{"compound": "gas-phase silylation reaction SiH2I2 + SiH2Cl2 → SiHCl2SiHI2 + H2", "method": "transition-state theory with Eckart tunneling on PBE0-D3(BJ)//ωB97X-D3(BJ)", "remark": "not checked against measurements", "log10 k at 100 °C (high-pressure limit, k in cm³ molecule⁻¹ s⁻¹)": -46.7, "log10 k at 200 °C (high-pressure limit, k in cm³ molecule⁻¹ s⁻¹)": -40.1, "log10 k at 300 °C (high-pressure limit, k in cm³ molecule⁻¹ s⁻¹)": -35.6, "log10 k at 400 °C (high-pressure limit, k in cm³ molecule⁻¹ s⁻¹)": -32.5}
{"compound": "reaction Co(iPr-amd)2(g) + CH3CH2OH(g) → Co(s) + 2 HiPr-amd(g) + CH3CHO(g)", "system": "HiPr-amd: N,N'-diisopropylacetamidine, iPr-amd: N,N'-diisopropylacetamidinate", "method": "rev-vdW-DF2", "remark": "this method missed its lab check, putting depositions too far uphill", "reaction energy without zero-point or thermal corrections [eV]": -0.99, "free energy of reaction, ΔGr, at 200 °C and a partial pressure of 1 bar for each gas [eV]": -2.05, "free energy of reaction, ΔGr, at 300 °C and a partial pressure of 1 bar for each gas [eV]": -2.25, "free energy of reaction, ΔGr, at 400 °C and a partial pressure of 1 bar for each gas [eV]": -2.45}